Computed values

| Crystal | Symmetry | System | Method | Remark | Initial-state contribution to the Ge 2p core-level shift relative to the perfect crystal [eV] |
|---|---|---|---|---|---|
| diamond-cubic Ge | Fd-3m | S on Ge's site next to Sb on Ge's site, at the measured lattice, charge +1, atom: Ge with 1 S at 2.39 Å and 3 Ge at 2.44 to 2.47 Å, 2.4 Å from the defect | r2SCAN ΔSCF | such values missed their lab check; one k-point can split like atoms by about 0.3 eV | 0.70 |